orthorhombic ZnAlON (space group Pmc2₁, orthorhombic)
functional: r²SCAN
energy of formation: -1.70 eV per atom

hexagonal MgRu₃B₄ (space group P6₃/m, hexagonal)
functional: r2SCAN+rVV10
energy of formation: -0.24 eV per atom